{"formula": "reaction AlH3(N(CH3)3)* → AlH3* + N(CH3)3* on Al-terminated RuAl(100) precovered with 1.9 chd per nm²", "case": "1.61 nm² cell, chd: 1,3-cyclohexadiene", "xc": "optB88-vdW//rev-vdW-DF2", "remark": "the same calculation in rev-vdW-DF2 missed its lab check on clean surfaces' barriers; only an estimate, as no saddle converged", "activation barrier relative to the adsorbed reactant [eV]": 1.01, "apparent activation energy relative to the gas-phase reactant [eV]": -1.31}